Simulation summary

wurtzite InN (P63mc, No. 186), N_{i}^{0} center, 36-atom cell, N-rich by PBE → defect formation energy 3.38 eV
cubic Au1 Li3 (Fm-3m, No. 225), Mg_{Li} center (next to 8 Li), 1 in 24 by r2SCAN (remark: doubtful: it includes the strain energy of another functional's geometry) → substitution energy 0.01 eV
monoclinic Al1 N3 Nb2 (C2/m, No. 12) by PET-OMat-S (machine-learned potential) → V/N 10.2 Å3/atom
tetragonal Ba2 Nb1 O6 Ti1 (P4/mmm, No. 123), La_{Ba} center, 1 in 6 by PBE → electronic density of states near the Fermi level (within about 0.4 eV) 0.252 states/eV per atom